DFT results

r2SCAN meta-GGA gives Ni2TiSi in No. 194 a density of 6.50 g/cm³, an energy above competing phases of 43 meV/atom, a cohesive energy of 5.37 eV/atom and a states at Fermi level of 0.74 per eV per atom. When Hf (P63/mmc) is measured, the density is 13.31 g/cm³ (hcp) and the cohesive energy is 619 kJ/mol (atomisation enthalpy). r2SCAN meta-GGA predicts that hcp Hf in P63/mmc has a density of 13.32 g/cm³, an energy above competing phases of 0 meV/atom, a cohesive energy of 6.43 eV/atom and a states at Fermi level of 0.62 per eV per atom. r2SCAN meta-GGA predicts that LaPd3S4 in No. 223 has a density of 6.29 g/cm³, an energy above competing phases of -40 meV/atom, a cohesive energy of 4.63 eV/atom and a states at Fermi level of 0.44 per eV per atom. r2SCAN+rVV10 gives AsPO5 in No. 19 a density of 3.96 g/cm³, an energy above competing phases of -85 meV/atom and a cohesive energy of 4.75 eV/atom. r2SCAN meta-GGA predicts that Ti4Ir3 in No. 2 has a density of 12.20 g/cm³, an energy above competing phases of 22 meV/atom, a cohesive energy of 6.59 eV/atom and a states at Fermi level of 0.54 per eV per atom. r2SCAN meta-GGA predicts that Ag2CdSnSeS3 in No. 8 has a density of 5.09 g/cm³, an energy above competing phases of 7 meV/atom and a cohesive energy of 3.11 eV/atom. Experiment gives Na4Sn (phase not stated) a density of 2.315 g/cm³ (298 K). r2SCAN meta-GGA gives Na4Sn in R-3m a density of 2.43 g/cm³, a cohesive energy of 1.69 eV/atom and a states at Fermi level of 0.212 per eV per atom. r2SCAN meta-GGA gives ordered Mg0.5Cd0.5Ag3 in No. 25 a density of 9.20 g/cm³, a cohesive energy of 2.59 eV/atom and a states at Fermi level of 0.25 per eV per atom.